MgBa₂O₃ [C2/c], S substitutional on O (site 1 of 4), 1 in 12
functional: r²SCAN
ΔE_sub: 2.29 eV

Ga6AlSb7 [Imm2], Ge substituting for Ga (site 2 of 3), 1 in 12
functional: r²SCAN
remark: doubtful
ΔE_sub: 1.24 eV

AlB2-type titanium diboride [P6/mmm], Pb substitutional on Ti, 1 in 8
functional: BLYP
remark: doubtful: it includes the strain energy of another functional's geometry
ΔE_sub: 9.66 eV

mercury(II) selenide [P4₂/mnm], Cu substitutional on Hg, 1 in 16
functional: r²SCAN
ΔE_sub: 0.59 eV

LaZrTe3 [C2/m], Ti substituting for Zr, 1 in 6
functional: GGA-PBEsol
ΔE_sub: 0.59 eV

C15 Co₂Nb, Ga substitutional on Co, 1 in 16
functional: SevenNet-l3i5 (machine-learned potential)
ΔE_sub: -0.46 eV

Cd₇Se₃Te₄ [R3m], S substitutional on Te (site 1 of 4), 1 in 12
functional: MS1
remark: doubtful: it includes the strain energy of another functional's geometry
ΔE_sub: -0.32 eV

D022 niobium trialuminide [I4/mmm], Be substitutional on Al (site 2 of 2), 1 in 27
functional: GGA-PBEsol
ΔE_sub: 0.78 eV

HfMgN₂ [I4₁/amd], Zn substitutional on Mg, 1 in 8
functional: PET-OMat-S (machine-learned potential)
ΔE_sub: 2.23 eV

Al₂GaP₂Sb [I4̄m2], In substitutional on Ga, 1 in 5
functional: GGA-PBEsol
ΔE_sub: 0.24 eV

Al₂Ta₃C [P4₁32], S substitutional on C, 1 in 4
functional: PET-MAD-S 1.6 (machine-learned potential)
ΔE_sub: 0.71 eV

Zn₃Zr [Pm3̄m], Ta substitutional on Zr, 1 in 8
functional: GGA-PBEsol
ΔE_sub: 0.76 eV

WMnN₂ [P6₃/mmc], Mo substitutional on W, 1 in 8
functional: AM05
remark: doubtful: it includes the strain energy of another functional's geometry
ΔE_sub: -0.23 eV

Al₂Co [P4/mmm], Pb substitutional on Al, 1 in 16
functional: r2SCAN+SOC
remark: doubtful: it includes the strain energy of another functional's geometry
ΔE_sub: 2.17 eV

Ag2ZnSiS4 [Pc], As substituting for S (site 2 of 4), 1 in 16
functional: r²SCAN
ΔE_sub: 2.02 eV

β-moly disilicide, Cu substitutional on Mo, 1 in 9
functional: GGA-PBEsol
ΔE_sub: 3.44 eV

Sn₂S₃Te [Pm], Ge substitutional on Sn (site 2 of 4), 1 in 8
functional: PET-OMat-S (machine-learned potential)
remark: doubtful: it includes the strain energy of another functional's geometry
ΔE_sub: 0.91 eV

AgTi₃ [P4/nmm], Li substitutional on Ag, 1 in 8
functional: r²SCAN
ΔE_sub: 0.05 eV

delafossite CuInO2 [R-3m], P substituting for O, 1 in 14
functional: DFT-LDA
remark: doubtful: it includes the strain energy of another functional's geometry
ΔE_sub: 4.85 eV

Re₂Mo₂S₅Te₃ [Pm], O substitutional on S (site 4 of 5), 1 in 10
functional: r2SCAN+rVV10
ΔE_sub: -0.72 eV

BaSrS2O8 [P-3m1], Cl substituting for O (1-fold site), 1 in 24
functional: HSE
remark: doubtful: it includes the strain energy of another functional's geometry
ΔE_sub: 3.11 eV

Al₃PdNb₂ [P6₃/mmc], Ti substitutional on Nb, 1 in 12
functional: DFT-LDA
remark: doubtful: it includes the strain energy of another functional's geometry
ΔE_sub: 0.07 eV

IrCo2NiAl4 [R-3m], Ge substituting for Al (next to 6 Al, 4 Co, 3 Ir and 1 Ni), 1 in 16
functional: DFT-LDA
remark: doubtful: it includes the strain energy of another functional's geometry
ΔE_sub: 1.28 eV

antiperovskite InTi₃N, Al substitutional on In, 1 in 8
functional: SOGGA
remark: doubtful: it includes the strain energy of another functional's geometry
ΔE_sub: -0.24 eV